Relaxed structures from a DFT study of these cases:
- an N vacancy with added OH near the interface of Si3N4 on Si(001)
- an N vacancy near the interface of Si3N4 on Si(001)

They can include metastable forms and reference structures, such as a clean host or a free molecule. Learned potentials proposed many of the starting structures, and made any amorphous part.

A periodic cell (H19N71OSi163, charge -2), relaxed in HSE06:
254
Lattice="11.5491 0 0 0 11.5491 0 0.5542 0.4135 28.1478" pbc="T T T"
N 6.868 3.512 0.034
Si 6.562 8.922 0.023
N 11.412 4.986 0.097
N 6.56 10.609 0.122
H 0.087 5.963 0.232
N 4.043 3.923 0.459
N 4.164 0.21 0.57
Si 9.71 0.428 0.802
Si 9.928 4.532 0.975
Si 9.713 8.445 0.969
Si 2.489 3.449 1.135
Si 5.643 3.787 1.209
Si 2.558 11.509 1.236
Si 2.832 7.718 1.348
Si 5.652 11.394 1.404
Si 5.223 7.823 1.557
Si 9.97 2.35 2.212
Si 2.137 5.653 2.343
Si 9.779 6.37 2.371
Si 5.894 5.796 2.508
Si 9.635 10.186 2.483
Si 5.997 1.905 2.57
Si 2.182 9.636 2.587
Si 2.279 1.801 2.7
Si 5.727 9.671 2.932
Si 8.042 2.159 3.72
Si 0.198 6.055 3.698
Si 0.212 2.15 3.779
Si 7.884 6.045 3.771
Si 0.112 9.884 3.764
Si 3.977 5.773 3.887
Si 7.834 9.847 3.958
Si 4.156 1.935 4.052
Si 3.856 9.74 4.228
Si 0.199 4.111 5.106
Si 7.943 4.078 5.116
Si 0.186 7.929 5.138
Si 0.181 0.231 5.186
Si 7.908 0.275 5.223
Si 7.869 7.885 5.241
Si 4.063 3.933 5.303
Si 3.966 7.704 5.319
Si 4.019 0.133 5.493
Si 9.847 4.067 6.512
Si 9.83 7.87 6.55
Si 9.83 0.195 6.592
Si 2.079 4.042 6.565
Si 6.038 4.043 6.562
Si 2.039 7.858 6.614
Si 5.948 7.851 6.6
Si 2.026 0.217 6.685
Si 6.027 0.204 6.679
Si 9.836 2.163 7.913
Si 9.839 5.959 7.93
Si 9.833 9.79 7.939
Si 2.058 2.166 7.988
Si 5.998 2.161 7.981
Si 2.076 5.946 7.963
Si 5.993 5.947 7.961
Si 2.087 9.786 7.972
Si 5.992 9.778 7.966
Si 4.03 2.173 9.296
Si 7.935 2.171 9.312
Si 0.183 5.952 9.341
Si 4.035 5.978 9.288
Si 7.92 5.972 9.307
Si 0.188 9.771 9.35
Si 4.041 9.802 9.301
Si 7.913 9.781 9.318
Si 11.707 2.17 9.353
Si 4.04 0.209 10.603
Si 7.921 0.212 10.607
Si 11.741 0.198 10.634
Si 4.028 4.09 10.682
Si 7.912 4.087 10.706
Si 11.743 4.081 10.746
Si 11.753 7.847 10.743
Si 4.046 7.878 10.692
Si 7.916 7.869 10.703
Si 5.979 0.253 11.927
Si 2.128 0.236 11.97
Si 5.953 4.102 12.037
Si 9.826 11.71 11.982
Si 2.142 4.105 12.099
Si 9.821 4.099 12.091
Si 2.147 7.868 12.113
Si 5.979 7.873 12.057
Si 9.817 7.853 12.097
Si 5.905 2.15 13.33
Si 9.85 2.095 13.289
Si 2.114 9.884 13.338
Si 6.03 9.89 13.269
Si 2.179 2.137 13.368
Si 9.855 9.812 13.391
Si 5.934 5.968 13.5
Si 9.809 5.979 13.547
Si 2.172 5.972 13.584
Si 7.887 2.026 14.54
Si 11.768 2.092 14.628
Si 4.104 10.066 14.554
Si 7.906 9.787 14.697
Si 4.055 2.199 14.816
Si 11.774 9.89 14.765
Si 7.835 5.867 14.897
Si 11.75 6.01 14.918
Si 4.107 5.986 15.044
Si 4.135 8.251 15.943
Si 7.921 11.756 15.984
Si 3.981 0.264 16.133
Si 11.803 0.293 16.12
Si 7.892 3.756 16.074
Si 11.755 3.932 16.059
Si 7.788 7.886 16.131
Si 0.322 8.02 16.214
Si 4.009 3.945 16.479
H 9.616 9.796 17.171
Si 9.788 0.698 17.337
Si 9.845 3.176 17.254
Si 9.768 8.3 17.282
Si 6.021 11.71 17.343
Si 5.907 8.541 17.448
Si 2.382 8.665 17.405
Si 6.158 3.24 17.621
Si 1.901 3.384 17.554
Si 2.071 0.324 17.724
N 6.097 10.14 18.145
N 2.109 10.146 18.274
N 6.255 1.566 18.437
N 2.769 7.38 18.531
H 3.063 0.915 18.686
N 5.641 7.378 18.724
H 6.376 6.683 18.8
H 6.854 10.096 18.838
O 0.693 0.592 18.885
N 9.795 3.984 18.859
H 11.591 7.171 18.876
N 6.654 4.317 18.958
N 1.333 4.472 18.974
Si 4.172 6.818 19.397
N 4.026 5.085 19.453
Si 1.357 7.32 19.531
N 11.063 9.828 19.522
Si 9.846 11.087 19.511
Si 9.8 8.634 19.6
Si 8.234 4.028 19.67
Si 11.337 4.135 19.727
Si 1.194 10.176 19.775
N 8.639 9.929 20.055
Si 6.394 1.676 20.192
Si 5.371 4.279 20.19
Si 2.461 4.889 20.244
Si 0.405 1.06 20.409
N 1.62 8.721 20.532
N 7.805 2.596 20.632
N 11.9 2.735 20.622
N 5.097 2.686 20.718
N 10.337 0.57 20.765
N 1.746 6.326 20.825
H 3.945 10.212 20.94
H 9.719 1.329 21.027
N 9.299 7.692 21
N 8.396 5.011 21.095
H 6.094 8.632 21.072
N 1.467 11.397 21.086
N 10.969 4.989 21.25
N 4.151 7.159 21.184
N 5.986 0.532 21.495
Si 2.567 7.73 21.516
H 6.501 5.778 21.602
Si 8.326 9.141 21.579
N 5.776 5.076 21.675
Si 9.619 6.088 21.676
N 3.069 4.346 21.804
N 6.602 9.169 21.773
N 3.987 10.37 21.947
Si 11.223 3.433 22.021
Si 8.266 3.569 22.006
Si 4.88 1.755 22.151
Si 4.265 5.681 22.187
Si 5.702 10.547 22.293
Si 2.646 11.422 22.335
N 3.178 1.532 22.398
N 9.751 2.777 22.421
H 11.593 8.661 22.396
Si 2.503 3.07 22.818
H 11.03 11.46 22.828
N 11.316 7.942 23.053
N 2.417 8.072 23.122
N 0.812 2.996 23.194
N 8.961 9.5 23.218
N 9.302 6.373 23.421
N 7.961 3.782 23.731
N 5.443 1.995 23.818
Si 9.821 8.053 23.808
N 10.901 11.467 23.841
N 8.225 0.913 23.877
Si 9.083 2.397 23.926
N 4.216 5.912 23.906
Si 1.113 7.407 23.927
N 2.144 10.815 23.93
N 6.06 10.79 24.011
N 1.367 5.765 24.09
Si 9.231 11.039 24.171
H 4.444 7.896 24.255
Si 6.588 0.848 24.445
N 3.067 3.49 24.371
Si 2.675 9.209 24.354
H 0.598 5.246 24.495
Si 8.394 5.298 24.476
Si 2.83 5.167 24.731
N 4.306 8.78 24.734
Si 11.983 2.715 24.824
Si 0.799 11.502 24.81
N 7.043 6.267 24.892
Si 5.491 5.606 25.003
N 10.275 2.492 25.078
Si 4.458 2.757 25.054
N 1.401 8.39 25.343
Si 5.564 9.742 25.291
N 10.098 8.369 25.546
N 1.274 1.462 25.553
N 5.226 4.105 25.778
N 11.952 4.058 25.892
N 8.801 10.801 25.854
N 9.12 4.866 26.016
N 6.58 0.98 26.193
Si 10.315 3.704 26.249
N 11.88 10.681 26.179
N 3.923 1.695 26.31
N 6.986 8.805 26.291
Si 11.659 9.003 26.265
Si 8.824 9.191 26.347
Si 6.766 7.039 26.441
N 2.815 5.305 26.479
N 4.772 10.544 26.542
N 5.193 6.48 26.561
Si 2.306 1.689 26.939
Si 5.043 0.607 26.997
H 4.042 10.014 26.991
Si 8.006 11.904 27.027
Si 1.422 4.542 27.148
Si 4.44 5.027 27.055
H 10.266 3.238 27.637
Si 8.587 5.063 27.677
N 7.783 6.557 27.696
Si 12 11.04 27.845
N 9.039 1.291 27.9
N 2.068 3.158 27.937
N 11.606 9.211 28.041
N 2.037 11.862 28.007
H 7.756 2.958 28.125
H 8.379 7.292 28.063
H 3.008 8.321 28.067
N 8.844 8.969 28.06
